DFT results

Q: What does GGA-PBEsol give for orthorhombic ThRu₂B₂ (thorium ruthenium boride) [Fddd]?
A: The near-Fermi-level density of states (DOS, window half-width ≈ 0.2 eV) is 0.317 states/eV per atom.

Q: What does r2SCAN+rVV10 give for the (1 0 0) surface of tetragonal SrYCoO₄ (strontium yttrium cobalt oxide) [I4mm] (t_film = 5.5 Å)?
A: The near-Fermi-level density of states (DOS, window half-width ≈ 0.2 eV) is 0.500 states/eV per atom.

Task: estimate the GGA-PBE result for the (100) surface of PdAg3 [I4/mmm] (6.2 Å film).
Answer: near-Fermi-level density of states (DOS, window half-width ≈ 0.2 eV) 0.307 states/eV per atom

Task: estimate the revPBE result for hcp Rh (0001) (t_film = 11.0 Å).
Answer: near-Fermi-level density of states (DOS, window half-width ≈ 0.2 eV) 1.887 states/eV per atom

Task: estimate the r2SCAN meta-GGA result for the (1 0 0) surface of tetragonal VCoB₂ (vanadium cobalt boride) [I-4m2] (t_film = 5.9 Å).
Answer: near-Fermi-level density of states (DOS, window half-width ≈ 0.2 eV) 0.661 states/eV per atom

Q: What does GGA-PBE give for the (0 1 0) surface of orthorhombic Li₂CuO₂ (lithium copper oxide) [Immm] (t_film = 7.4 Å)?
A: The near-Fermi-level density of states (DOS, window half-width ≈ 0.2 eV) is 0.660 states/eV per atom.

Task: estimate the GGA-PBEsol result for rhombohedral Ni-Al compound NiAl (10-10) [R-3m] (t_film = 6.2 Å).
Answer: near-Fermi-level density of states (DOS, window half-width ≈ 0.2 eV) 0.607 states/eV per atom

Q: What does GGA-PBE give for the (0 0 1) surface of tetragonal HfZr₂N₃ (hafnium zirconium nitride) [I4/mmm] (t_film = 13.8 Å)?
A: The near-Fermi-level density of states (DOS, window half-width ≈ 0.2 eV) is 0.332 states/eV per atom.